First-principles data

- LuNi2Ge2 (I4/mmm, tetragonal), on the lattice of UNi2Ge2: rVV10 density of states within about 0.4 eV of the Fermi level 0.670 states/eV per atom
- Ga2Al2B3As7 (R3m, rhombohedral), at 15 GPa: HSE calculated band gap 0.74 eV
- Cr3Ge (Fm-3m): GGA-PBEsol net magnetic moment 0.45 μB/atom
- VZr2SSe5 (Cm): rev-vdW-DF2 density 5.340 g/cm³, mean distance to the nearest neighbour 2.561 Å, lattice constant a 13.66 Å, lattice constant b 3.621 Å, lattice constant c 8.658 Å, β of the conventional cell 106.5 °
- Mg2LaSmCu4 (P-6m2, hexagonal), +1% uniaxial strain along [0001]: DFT-LDA net magnetic moment 0.74 μB/atom
- Li7Mg5Ni4Ag2 (Cm, monoclinic), +1% biaxial strain in the (001) plane: r²SCAN longest distance from Ni to its first shell of neighbours 3.320 Å, strain normal to the (001) plane -0.559 %
- GaAl4P2As3 (R3m, rhombohedral): TPSS (remark: doubtful: it includes the strain energy of another functional's geometry) formation energy -0.51 eV/atom
- CrGaSe3 (P21/m), spins ferromagnetic: TM net magnetic moment 0.60 μB/atom
- Mn2Co3Al (Cmmm, orthorhombic), -0.5% uniaxial strain along [001]: PET-OMat-S (machine-learned potential) energy relative to the unstrained cell 0.139 meV/atom, uniaxial stress, positive in tension -0.791 GPa
- C52H46O4 (P-1, triclinic), at 3 GPa: PET-MAD-S 1.6+D3(BJ) (machine-learned potential) (remark: without LO-TO splitting) highest zone-center phonon frequency 3265 cm-1
- LiBiO3 (lithium bismuthate) (R3c, rhombohedral): r2SCAN-L volume 11.6 Å³/atom
- Ca6Ga2O (Fm-3m): r²SCAN density 2.844 g/cm³, mean distance to the nearest neighbour 2.614 Å, lattice constant a 9.742 Å, mean distance from the Ga site to its 12 nearest neighbours 3.445 Å